BEEF-vdW gives trigonal CdGeTeO6 in P312 (remark: without LO-TO splitting) a highest-frequency Γ mode without LO–TO splitting of 665 1/cm.

DFT-r2SCAN predicts that Hf2Nb3Pt in R-3m (remark: without LO-TO splitting) has a highest-frequency Γ mode without LO–TO splitting of 295 1/cm.